| Compound | Symmetry | System | Method | Elastic constant C44 [GPa] | Poisson's ratio (Hill average) | Longitudinal speed of sound in a polycrystal [km/s] | Transverse speed of sound in a polycrystal [km/s] | Elastic Debye temperature [K] |
|---|---|---|---|---|---|---|---|---|
| InAl4NSb4 | #82 | at a pressure of 1 GPa | PET-OMat-S (machine-learned potential) | 35.83 | 0.305 | 4.628 | 2.453 | 279.4 |